Relaxed structures from a DFT study of an N vacancy near the interface of SiO2 on GaN(1-100)

They can include metastable forms and reference structures, such as a clean host or a free molecule. Learned potentials proposed many of the starting structures, and made any amorphous part.

A reaction's end (Ga80H6N79O70Si35, charge +1), relaxed in r2SCAN:
270
Lattice="12.7344 0 0 0 10.3688 0 -0.7418 0.9081 25.2844" pbc="T T T"
N 10.9 4.689 0.429
Ga 10.901 2.711 0.598
N 4.571 4.81 0.625
Ga 1.389 8.018 0.602
N 10.851 9.87 0.638
N 1.457 10.01 0.606
Ga 1.399 2.771 0.7
N 7.721 4.585 0.711
N 1.391 4.722 0.681
Ga 10.93 7.92 0.671
Ga 7.735 7.989 0.708
Ga 4.589 2.853 0.808
Ga 4.548 8.03 0.811
N 4.618 9.985 0.838
Ga 7.728 2.67 0.947
N 7.694 9.957 0.913
Ga 12.515 0.21 1.499
Ga 12.481 5.399 1.486
N 12.503 2.16 1.581
Ga 9.341 5.338 1.56
Ga 2.966 5.45 1.597
N 9.341 7.286 1.643
N 12.55 7.351 1.6
Ga 2.98 0.25 1.7
Ga 9.345 0.184 1.724
N 9.402 2.128 1.73
N 2.978 2.201 1.691
Ga 6.168 5.394 1.657
N 6.155 7.337 1.698
N 2.914 7.391 1.678
Ga 6.144 0.236 1.846
N 6.109 2.176 1.839
Ga 12.498 2.787 3.42
N 9.339 4.741 3.435
N 2.959 4.773 3.442
N 12.493 4.75 3.363
Ga 12.524 7.972 3.436
N 12.514 9.935 3.381
Ga 2.956 2.817 3.508
Ga 9.361 2.788 3.524
N 6.143 4.768 3.505
Ga 9.342 7.938 3.479
Ga 2.927 7.986 3.509
Ga 6.146 7.963 3.535
N 2.951 9.942 3.508
N 9.342 9.895 3.53
Ga 6.139 2.818 3.611
N 6.137 9.912 3.621
Ga 1.339 5.385 4.349
Ga 1.337 0.207 4.376
Ga 10.952 0.185 4.386
N 10.948 2.141 4.417
N 1.344 2.163 4.383
Ga 4.533 5.404 4.406
Ga 7.758 5.386 4.401
Ga 10.936 5.382 4.36
N 1.344 7.336 4.432
N 4.524 7.349 4.441
N 7.752 7.33 4.436
N 10.949 7.332 4.409
Ga 4.524 0.207 4.462
Ga 7.76 0.192 4.455
N 4.527 2.161 4.46
N 7.765 2.151 4.456
Ga 1.341 2.779 6.219
Ga 10.922 2.787 6.236
N 1.341 4.736 6.206
N 10.921 4.744 6.219
N 4.536 4.752 6.25
N 1.343 9.918 6.222
N 10.929 9.916 6.234
Ga 4.532 2.798 6.269
Ga 7.751 2.795 6.273
N 7.746 4.749 6.254
Ga 1.348 7.965 6.267
Ga 4.518 7.971 6.281
Ga 7.741 7.972 6.266
Ga 10.942 7.964 6.251
N 4.523 9.92 6.282
N 7.741 9.923 6.284
N 2.935 2.13 7.138
Ga 2.92 5.379 7.149
N 12.492 2.13 7.154
N 6.144 2.158 7.168
N 9.338 2.156 7.195
Ga 6.139 5.388 7.152
Ga 9.346 5.383 7.168
Ga 12.505 5.373 7.171
N 2.924 7.328 7.236
N 6.127 7.336 7.181
N 9.347 7.333 7.18
N 12.518 7.323 7.24
Ga 2.921 10.543 7.168
Ga 12.506 10.542 7.167
Ga 6.128 10.569 7.152
Ga 9.345 10.568 7.158
Ga 2.934 2.769 8.947
Ga -0.256 2.771 8.969
Ga 6.138 2.809 8.983
Ga 9.324 2.807 9.022
N -0.258 4.729 9.016
N 2.937 4.726 8.977
N 6.136 4.763 9.013
N 9.341 4.759 9.035
Ga 6.111 7.986 9.003
Ga 9.347 7.986 8.998
N -0.24 9.877 9.008
N 2.92 9.88 9.006
N 6.115 9.932 8.982
N 9.325 9.94 9
Ga -0.197 7.919 9.101
Ga 2.901 7.928 9.101
N 1.341 2.072 9.813
N 4.544 2.149 9.863
Ga 4.511 5.411 9.871
Ga 7.738 5.391 9.909
N 7.734 7.338 9.884
Ga 1.343 10.513 9.927
Ga 4.516 10.556 9.887
Ga 7.704 10.604 9.855
Ga 10.919 10.575 9.908
N 7.714 2.191 9.953
N 10.903 2.171 9.96
Ga 10.93 5.387 9.993
N 10.914 7.335 10.002
N 4.527 7.355 10.007
Ga 1.349 5.191 10.061
N 1.362 7.214 10.197
Ga 1.342 3 11.503
Ga 7.72 8.053 11.648
Ga 4.508 2.811 11.65
N 4.532 4.79 11.699
N 4.499 9.967 11.722
N 7.673 9.986 11.665
N 10.904 9.959 11.743
Ga 7.68 2.796 11.801
Ga 10.916 2.849 11.782
N 7.73 4.747 11.802
Ga 10.892 8.024 11.798
Ga 4.56 8.052 11.835
N 1.327 9.859 11.763
N 10.832 4.803 11.878
Ga 1.321 7.942 12.056
H 1.295 5.389 12.437
N 2.878 2.23 12.46
N -0.171 2.18 12.578
N 9.305 2.155 12.65
Ga 6.144 5.379 12.641
N 6.215 7.328 12.64
Ga 9.276 10.598 12.575
N 6.061 2.148 12.73
Ga 9.21 5.484 12.744
N 9.252 7.448 12.696
Ga -0.229 10.576 12.662
Ga 2.897 10.603 12.673
Ga 6.095 10.555 12.665
Ga 3.333 5.516 12.966
H 1.289 5.783 13.097
N 12.318 7.362 13.058
N 3.129 7.432 13.166
Ga 11.778 5.506 13.421
H 9.324 2.392 13.643
Si 2.85 2.783 14.117
Si 0.053 2.712 14.218
O 2.792 4.382 14.185
O 5.856 4.434 14.179
O 6.058 9.545 14.189
O 9.023 9.835 14.183
H 2.848 10.302 14.158
Si 5.706 2.84 14.33
O -0.022 4.309 14.335
Si 6.334 7.977 14.283
Si 9.136 8.25 14.296
O -0.256 9.749 14.302
O 9.991 5.221 14.53
Si 12.061 8.244 14.601
O 1.495 2.192 14.757
O 4.233 2.3 14.775
Si 3.614 7.621 14.934
O 7.783 7.595 14.93
O 5.166 7.123 15.008
O 10.518 7.937 15.046
O 11.628 1.962 15.054
O 6.614 2.219 15.476
O 3.686 9.055 15.697
O 2.763 6.574 15.814
O 0.08 7.49 15.806
O 8.168 4.135 16.083
Si 9.635 4.792 16.124
Si 11.506 2.316 16.629
Si 7.446 2.825 16.71
O 10.653 3.678 16.675
O 8.43 1.603 16.998
O 0.223 2.624 17.246
O 9.649 5.931 17.255
Si 3.902 9.264 17.311
Si 0.075 7.702 17.431
O 10.878 1.084 17.452
Si 2.742 6.511 17.457
O 0.425 9.267 17.613
O 2.815 10.395 17.709
O 1.211 6.669 17.948
O 3.615 7.788 17.934
O 5.316 9.686 17.982
O 6.652 3.214 18.052
O 3.394 5.175 18.054
Si 9.419 1.133 18.159
O 11.45 7.431 18.23
Si 1.475 10.045 18.555
Si 10.118 6.622 18.653
O 8.998 10.076 18.703
Si 0.532 2.52 18.836
O 1.763 3.457 19.146
O 8.899 7.563 19.122
O 0.861 0.993 19.215
O 4.345 2.975 19.16
O 9.443 2.271 19.312
Si 3.206 4.101 19.259
Si 5.914 2.71 19.41
Si 5.663 9.971 19.57
O 6.14 1.142 19.671
O 11.983 3.014 19.664
O 1.892 8.999 19.684
Si 8.557 8.982 19.801
O 10.475 5.686 19.941
O 6.951 9.092 20.05
Si 10.658 2.443 20.384
O 4.334 9.725 20.496
O 6.471 3.484 20.718
O 3.268 4.76 20.719
O 10.986 0.965 20.916
O 3.47 7.334 20.921
Si 2.987 8.851 20.85
O 9.47 9.184 21.135
O 8.238 5.381 21.177
O 5.584 5.893 21.243
Si 9.833 5.126 21.336
O 10.172 3.544 21.452
Si 3.982 5.951 21.509
Si 6.769 4.832 21.555
O 12.091 9.01 21.748
Si 10.765 9.964 21.752
O 2.099 9.185 22.148
O 10.406 5.784 22.73
Si 0.608 9.298 22.783
O 3.522 5.801 23.068
O 0.318 10.878 23.116
O 6.753 4.664 23.171
O 10.532 10.453 23.265
O 8.209 11.015 23.831
O 2.627 0.875 23.861
O 5.425 11.042 23.896
O 8.292 6.596 23.961
Si 9.899 6.467 24.122
O 5.646 6.793 24.145
O 0.567 8.425 24.14
Si 9.742 1.023 24.277
Si 1.095 1.28 24.273
Si 6.923 5.837 24.267
O 10.076 2.591 24.363
O 0.786 2.842 24.377
Si 4.05 6.602 24.363
O 10.454 7.931 24.384
Si 4.031 1.279 24.512
O 3.486 8.081 24.521
H 7.047 8.7 24.486
Si 6.858 1.142 24.552
O 4.081 2.874 24.55
O 6.944 2.716 24.668
H 0.677 5.963 24.997

A reaction's end (Ga80H6N79O70Si35, charge +1), relaxed in r2SCAN:
270
Lattice="12.7344 0 0 0 10.3688 0 -0.7418 0.9081 25.2844" pbc="T T T"
N 10.905 4.713 0.413
Ga 10.918 2.739 0.584
N 4.585 4.845 0.631
Ga 10.947 7.945 0.64
Ga 1.404 8.051 0.602
N 10.865 9.898 0.637
N 1.476 10.04 0.596
Ga 1.417 2.803 0.678
N 7.726 4.625 0.702
N 1.408 4.756 0.666
Ga 7.751 8.025 0.685
Ga 4.606 2.889 0.795
Ga 4.56 8.066 0.792
N 4.633 10.02 0.822
Ga 7.744 2.71 0.935
N 7.711 9.992 0.899
Ga 12.533 0.247 1.484
Ga 9.353 5.373 1.541
Ga 12.494 5.433 1.461
N 12.524 2.197 1.569
Ga 6.181 5.436 1.648
Ga 2.98 5.488 1.588
N 9.356 7.321 1.62
N 12.56 7.384 1.587
Ga 9.36 0.22 1.712
Ga 2.998 0.289 1.684
N 2.994 2.24 1.681
N 9.418 2.165 1.72
N 2.932 7.429 1.671
N 6.17 7.378 1.679
Ga 6.161 0.274 1.828
N 6.125 2.213 1.829
N 12.522 4.795 3.349
Ga 12.524 2.832 3.405
N 2.985 4.819 3.435
N 9.367 4.784 3.42
Ga 12.545 8.017 3.416
N 12.542 9.981 3.371
Ga 9.386 2.831 3.51
Ga 2.981 2.863 3.495
N 6.169 4.81 3.493
Ga 2.956 8.035 3.494
Ga 6.173 8.01 3.511
Ga 9.364 7.981 3.453
N 9.366 9.938 3.52
N 2.98 9.991 3.498
Ga 6.164 2.861 3.599
N 6.163 9.958 3.606
Ga 1.367 5.44 4.33
Ga 10.964 5.429 4.34
Ga 7.785 0.237 4.442
Ga 10.976 0.233 4.369
Ga 1.366 0.259 4.36
Ga 4.555 0.258 4.447
N 1.37 2.216 4.378
N 7.79 2.196 4.445
N 10.975 2.19 4.408
Ga 7.786 5.432 4.38
Ga 4.565 5.453 4.388
N 1.37 7.39 4.413
N 4.555 7.398 4.422
N 7.777 7.376 4.416
N 10.97 7.377 4.384
N 4.551 2.212 4.457
Ga 1.378 2.847 6.208
Ga 10.951 2.839 6.226
N 1.385 4.804 6.198
N 4.584 4.805 6.234
N 7.783 4.796 6.229
N 10.963 4.795 6.209
Ga 1.387 8.031 6.24
Ga 7.773 8.022 6.246
Ga 10.966 8.02 6.217
N 1.382 9.986 6.213
N 10.964 9.973 6.22
Ga 7.782 2.841 6.261
Ga 4.57 2.852 6.265
Ga 4.566 8.032 6.254
N 4.562 9.981 6.272
N 7.774 9.972 6.273
Ga 2.964 0.257 7.148
N 2.964 2.211 7.148
Ga -0.194 5.439 7.142
Ga 2.983 5.445 7.112
Ga 6.189 5.443 7.138
Ga 9.377 5.433 7.143
Ga -0.195 10.623 7.143
Ga 9.377 10.614 7.149
N -0.204 2.21 7.152
N 6.178 2.208 7.165
N 9.37 2.201 7.183
N -0.187 7.386 7.194
N 2.972 7.395 7.201
N 6.164 7.392 7.169
N 9.38 7.383 7.152
Ga 6.168 10.62 7.154
Ga -0.217 2.839 8.97
Ga 2.974 2.837 8.966
Ga 9.35 2.841 9.015
Ga 6.184 2.858 8.984
N -0.159 4.806 9.039
N 3.002 4.801 8.97
N 6.2 4.811 8.985
N 9.385 4.79 8.991
Ga -0.191 8.043 9.025
Ga 6.164 8.034 9
Ga 9.38 8.026 8.975
Ga 2.992 8.057 9.04
N -0.201 9.982 8.982
N 2.983 9.992 8.988
N 6.162 9.982 8.986
N 9.364 9.981 8.99
N 1.37 2.158 9.836
Ga 1.454 5.553 9.805
N 4.581 2.213 9.868
N 10.943 2.204 9.943
Ga 7.8 5.421 9.919
Ga 4.608 5.463 9.876
N 7.782 7.374 9.865
N 10.966 7.362 9.938
Ga 1.393 10.553 9.921
Ga 4.576 10.624 9.901
Ga 7.753 10.639 9.876
Ga 10.954 10.61 9.905
N 7.748 2.225 9.962
Ga 10.95 5.416 9.952
N 4.568 7.414 10
N 1.393 7.464 10.041
H 2.112 5.61 11.424
Ga 1.257 2.711 11.626
Ga 7.801 8.063 11.644
Ga 4.553 2.863 11.664
N 4.663 4.814 11.69
N 10.953 9.918 11.717
N 4.559 10.021 11.733
N 7.732 10.005 11.685
Ga 7.703 2.844 11.823
Ga 10.904 2.822 11.778
H 0.719 4.298 11.752
N 7.814 4.782 11.776
N 10.863 4.774 11.803
Ga 10.968 7.976 11.755
N 1.411 9.929 11.768
Ga 4.635 8.102 11.851
Ga 1.45 8.004 12.006
N 2.901 2.275 12.472
N -0.239 2.048 12.645
Ga 6.231 5.428 12.647
Ga 3.206 5.596 12.638
N 6.289 7.377 12.626
Ga 9.341 10.576 12.602
N 9.315 2.139 12.659
N 9.342 7.419 12.651
Ga -0.212 10.472 12.7
Ga 2.979 10.64 12.729
Ga 6.156 10.597 12.695
N 6.067 2.191 12.767
Ga 9.315 5.442 12.82
Ga -0.377 5.301 12.877
N -0.189 7.228 12.895
N 3.185 7.474 13.152
H 9.36 2.414 13.643
O 2.431 4.554 13.855
Si 2.759 2.996 14.066
O 6.073 4.504 14.199
O 6.136 9.579 14.209
O 9.243 9.769 14.203
H 2.981 10.393 14.225
Si -0.045 2.663 14.273
O -0.356 4.236 14.31
Si 6.421 8.008 14.278
Si 9.268 8.173 14.264
O -0.143 9.519 14.254
Si 5.723 2.955 14.353
Si 12.206 7.995 14.524
O 9.464 5.034 14.587
O 1.469 2.321 14.766
O 4.163 2.718 14.77
Si 3.689 7.52 14.938
O 7.875 7.62 14.903
O 10.653 7.7 14.926
O 5.267 7.129 14.986
O 11.622 1.783 15.09
O 6.479 2.181 15.518
O 3.688 8.944 15.73
O 2.946 6.406 15.846
O 0.211 7.285 15.754
Si 9.348 4.677 16.158
O 7.876 4.114 16.472
Si 11.327 2.219 16.622
O 10.355 3.476 16.555
Si 7.224 2.704 16.855
O 8.216 1.474 17.104
O 0.001 2.661 17.262
O 9.62 5.828 17.254
Si 3.908 9.163 17.344
O 10.726 0.976 17.447
Si 0.136 7.523 17.379
Si 2.839 6.374 17.491
O 0.439 9.106 17.542
O 2.804 10.287 17.719
O 1.289 6.528 17.928
O 3.654 7.686 17.983
O 5.307 9.62 18.032
Si 9.295 1.073 18.207
O 6.343 2.977 18.16
O 3.458 5.049 18.168
O 11.509 7.235 18.172
Si 1.425 9.945 18.503
Si 10.128 6.518 18.623
Si 0.419 2.461 18.813
O 8.919 10.045 18.838
O 0.759 0.91 19.076
O 1.667 3.392 19.08
O 8.963 7.52 19.109
O 9.381 2.262 19.306
O 4.173 2.772 19.433
Si 3.113 3.977 19.355
Si 5.759 2.531 19.591
Si 5.635 9.819 19.64
O 1.809 8.947 19.687
O 11.939 2.924 19.752
O 6.075 0.984 19.88
O 10.433 5.592 19.938
Si 8.533 8.874 19.861
O 6.918 8.914 20.092
Si 10.572 2.387 20.41
O 4.29 9.548 20.523
O 6.4 3.371 20.822
O 3.095 4.652 20.814
Si 2.903 8.747 20.844
O 10.851 0.892 20.922
O 3.309 7.207 20.914
O 8.157 5.327 21.157
O 5.464 5.78 21.218
O 9.421 9.064 21.219
Si 9.758 5.07 21.327
O 10.079 3.485 21.481
Si 3.867 5.855 21.53
Si 6.691 4.774 21.565
O 12.059 8.988 21.768
Si 10.705 9.9 21.783
O 2.06 9.141 22.153
O 10.346 5.757 22.707
Si 0.578 9.291 22.79
O 3.485 5.779 23.114
O 0.32 10.881 23.109
O 6.709 4.692 23.188
O 10.537 10.432 23.295
O 2.641 0.896 23.838
O 8.224 11.052 23.817
O 8.279 6.629 23.949
O 5.44 11.08 23.882
Si 9.886 6.475 24.096
O 5.633 6.836 24.131
O 0.543 8.432 24.156
Si 9.758 1.045 24.274
Si 1.107 1.296 24.252
Si 6.908 5.877 24.258
O 10.107 2.609 24.357
O 0.8 2.86 24.361
Si 4.042 6.627 24.362
O 10.457 7.933 24.361
Si 6.873 1.179 24.538
Si 4.042 1.311 24.493
O 4.088 2.907 24.538
O 3.47 8.104 24.515
H 7.055 8.739 24.463
O 6.968 2.751 24.66
H 0.699 6.004 24.984

A reaction's end (Ga80H6N79O70Si35, charge +1), relaxed in r2SCAN under constraints:
270
Lattice="12.7344 0 0 0 10.3688 0 -0.7418 0.9081 25.2844" pbc="T T T"
N 10.91 4.71 0.423
Ga 10.92 2.737 0.595
N 4.589 4.841 0.633
Ga 10.949 7.943 0.646
Ga 1.406 8.05 0.601
N 10.866 9.896 0.641
N 1.474 10.039 0.599
Ga 1.418 2.801 0.686
N 7.734 4.623 0.711
N 1.409 4.754 0.672
Ga 7.755 8.02 0.692
Ga 4.608 2.885 0.803
Ga 4.562 8.06 0.792
N 4.634 10.016 0.827
Ga 7.748 2.707 0.947
N 7.713 9.986 0.906
Ga 12.533 0.245 1.492
Ga 12.497 5.432 1.474
N 12.525 2.195 1.579
Ga 9.36 5.371 1.554
Ga 2.982 5.486 1.592
N 9.361 7.318 1.629
N 12.563 7.384 1.59
Ga 9.362 0.218 1.72
Ga 2.998 0.286 1.689
N 2.995 2.238 1.687
N 9.422 2.163 1.731
Ga 6.186 5.433 1.652
N 2.933 7.427 1.671
N 6.173 7.375 1.681
Ga 6.162 0.271 1.833
N 6.127 2.211 1.836
Ga 12.525 2.832 3.416
N 2.985 4.819 3.439
N 9.377 4.783 3.434
N 12.523 4.795 3.359
Ga 12.546 8.017 3.422
N 12.54 9.981 3.377
Ga 9.391 2.831 3.522
Ga 2.981 2.863 3.502
N 6.176 4.809 3.497
Ga 2.955 8.033 3.496
Ga 6.175 8.008 3.514
Ga 9.369 7.979 3.462
N 9.368 9.937 3.527
N 2.977 9.99 3.502
Ga 6.167 2.86 3.606
N 6.165 9.956 3.612
Ga 1.367 5.44 4.343
Ga 7.786 0.237 4.449
Ga 10.977 0.234 4.379
Ga 1.364 0.259 4.368
Ga 4.555 0.257 4.449
N 1.37 2.215 4.388
N 10.979 2.192 4.425
Ga 7.793 5.432 4.388
Ga 10.974 5.429 4.364
Ga 4.567 5.452 4.389
N 1.37 7.391 4.418
N 4.556 7.397 4.419
N 7.78 7.376 4.42
N 10.974 7.378 4.396
N 4.552 2.211 4.458
N 7.793 2.196 4.453
Ga 10.957 2.847 6.244
Ga 1.376 2.851 6.218
N 1.383 4.804 6.206
N 4.587 4.807 6.229
N 7.798 4.798 6.237
N 10.982 4.802 6.24
Ga 1.381 8.031 6.247
Ga 7.777 8.023 6.249
Ga 10.971 8.019 6.231
N 1.374 9.989 6.222
N 10.962 9.976 6.23
Ga 7.787 2.844 6.269
Ga 4.57 2.855 6.266
Ga 4.564 8.03 6.251
N 4.559 9.98 6.271
N 7.775 9.973 6.279
Ga 2.963 0.258 7.145
N 2.965 2.21 7.149
Ga 2.979 5.445 7.118
Ga 6.193 5.442 7.129
Ga -0.202 0.261 7.154
N -0.202 2.219 7.179
N 6.179 2.207 7.164
N 9.373 2.207 7.2
Ga -0.167 5.437 7.202
Ga 9.389 5.436 7.162
N -0.188 7.386 7.211
N 2.969 7.396 7.193
N 6.165 7.391 7.162
N 9.381 7.387 7.164
Ga 6.164 10.62 7.152
Ga 9.375 10.619 7.158
N 3.014 4.806 8.946
Ga -0.212 2.873 8.996
Ga 2.982 2.855 8.96
Ga 6.184 2.855 8.981
Ga 9.352 2.852 9.03
N 6.22 4.805 8.971
N 9.406 4.801 9.021
Ga -0.192 8.027 9.043
Ga 2.985 8.041 9.03
Ga 6.157 8.033 8.991
Ga 9.376 8.033 8.984
N -0.229 9.974 8.99
N 2.981 9.979 8.98
N 6.152 9.981 8.984
N 9.355 9.99 9.003
N -0.11 4.83 9.112
N 1.376 2.128 9.817
Ga 4.618 5.445 9.842
N 4.58 2.2 9.863
Ga 7.8 5.427 9.918
N 7.774 7.379 9.866
Ga 1.382 10.498 9.892
Ga 4.564 10.615 9.9
Ga 7.736 10.645 9.875
Ga 10.941 10.626 9.918
N 7.745 2.23 9.97
N 10.945 2.223 9.973
Ga 10.98 5.431 9.984
Ga 1.555 5.547 10.029
N 4.566 7.399 9.974
N 10.954 7.376 9.967
N 1.395 7.5 10.06
Ga 1.299 2.372 11.637
H 0.955 4.484 11.631
Ga 7.752 8.071 11.641
Ga 4.548 2.861 11.651
N 4.6 4.803 11.659
N 10.906 9.946 11.741
N 4.53 9.991 11.727
N 7.693 10.012 11.684
Ga 7.669 2.85 11.827
Ga 10.88 2.846 11.803
H 0.314 4.016 11.754
N 7.753 4.79 11.777
Ga 10.904 8.011 11.771
Ga 4.58 8.062 11.826
N 1.364 9.965 11.791
N 10.836 4.806 11.864
Ga 1.415 8.008 12.014
Ga 2.912 5.548 12.304
N 2.934 2.215 12.495
Ga 6.129 5.429 12.633
N 6.24 7.372 12.606
Ga 9.285 10.6 12.605
N -0.259 2.056 12.677
N 9.289 2.162 12.674
N 9.284 7.441 12.677
Ga -0.269 10.47 12.736
Ga 6.116 10.581 12.698
N 6.046 2.179 12.776
Ga 9.211 5.465 12.823
Ga 2.99 10.581 12.769
N -0.303 7.327 12.97
N 3.097 7.43 13.075
Ga 12.035 5.476 13.18
H 9.323 2.423 13.662
O 2.38 4.551 13.715
Si 2.755 3.035 14.038
O 6.152 4.494 14.185
O 6.062 9.556 14.211
O 9.128 9.806 14.209
Si -0.023 2.68 14.299
Si 6.342 7.983 14.264
Si 9.18 8.212 14.284
O -0.193 9.62 14.34
H 2.943 10.35 14.262
Si 5.72 2.969 14.355
O -0.286 4.26 14.377
O 9.656 5.105 14.582
Si 12.122 8.104 14.585
O 1.49 2.331 14.767
O 4.152 2.813 14.768
O 5.187 7.067 14.924
Si 3.6 7.438 14.86
O 7.798 7.611 14.906
O 10.57 7.809 14.987
O 11.617 1.832 15.108
O 6.427 2.178 15.547
O 3.613 8.86 15.677
O 2.853 6.341 15.789
O 0.127 7.311 15.765
Si 9.422 4.699 16.15
O 7.958 4.065 16.309
O 10.455 3.55 16.622
Si 11.367 2.242 16.655
Si 7.254 2.721 16.823
O 8.228 1.479 17.092
O 0.069 2.61 17.277
O 9.561 5.843 17.274
Si 3.868 9.1 17.285
Si 2.78 6.33 17.433
Si 0.09 7.517 17.396
O 10.735 1.002 17.457
O 0.397 9.095 17.57
O 2.776 10.236 17.673
O 1.239 6.498 17.903
O 3.617 7.625 17.928
O 5.271 9.561 17.973
O 3.402 5.004 18.099
Si 9.296 1.072 18.206
O 6.447 3.093 18.157
O 11.469 7.231 18.192
Si 1.424 9.91 18.507
Si 10.094 6.513 18.648
Si 0.447 2.419 18.841
O 8.936 10.028 18.812
O 0.781 0.87 19.119
O 8.93 7.507 19.146
O 1.69 3.339 19.15
O 9.368 2.249 19.32
Si 3.125 3.981 19.338
O 4.23 2.817 19.394
Si 5.812 2.567 19.547
Si 5.62 9.834 19.566
O 6.099 0.999 19.732
O 11.935 2.901 19.729
O 1.832 8.891 19.667
O 10.429 5.578 19.946
Si 8.516 8.885 19.859
O 6.898 8.941 20.059
Si 10.575 2.374 20.409
O 4.279 9.62 20.476
O 6.433 3.336 20.835
O 3.11 4.707 20.77
Si 2.926 8.773 20.838
O 10.86 0.881 20.916
O 3.408 7.26 20.955
O 8.175 5.301 21.177
O 5.496 5.752 21.213
O 9.401 9.081 21.22
Si 9.775 5.054 21.345
O 10.105 3.471 21.489
Si 3.905 5.869 21.528
Si 6.712 4.744 21.58
O 12.054 8.986 21.771
Si 10.699 9.898 21.786
O 2.058 9.171 22.128
O 10.364 5.746 22.72
Si 0.58 9.301 22.784
O 3.507 5.766 23.108
O 0.317 10.889 23.11
O 6.715 4.677 23.202
O 10.534 10.434 23.296
O 2.64 0.895 23.844
O 8.223 11.05 23.822
O 8.288 6.616 23.948
O 5.44 11.077 23.889
Si 9.894 6.468 24.106
O 5.643 6.828 24.134
O 0.558 8.44 24.148
Si 9.757 1.044 24.28
Si 1.105 1.297 24.257
Si 6.917 5.868 24.265
O 10.104 2.609 24.365
O 0.8 2.861 24.367
Si 4.051 6.618 24.362
O 10.461 7.93 24.365
Si 6.874 1.174 24.547
Si 4.042 1.308 24.5
O 4.089 2.904 24.545
O 3.478 8.096 24.512
H 7.067 8.732 24.47
O 6.97 2.745 24.673
H 0.697 6 24.99
